DFT results

a mean-field microkinetic model on RPBE//rev-vdW-DF2 (worse than guessing on published processes) predicts that Al3Ti thermal ALD with alternating TiI4 and Al(CH3)3 pulses, TiI4 first, on Al-terminated Al3Ti(110) (doses: 10 Pa for 2 s then 100 Pa for 10 s, with 5 s purges) (remark: this model missed its lab check; saturation is unsure, as dense layers rebuild the surface; etching, with solid TiC favoured; that may be false, as this functional puts deposition too far uphill; the amount may depend on the film's assumed reach; etching may be this functional's error) has a net Al atom uptake per ALD cycle at 200 °C of -4.6 atoms/nm² and a net Ti atom uptake per ALD cycle at 200 °C of -1.5 atoms/nm².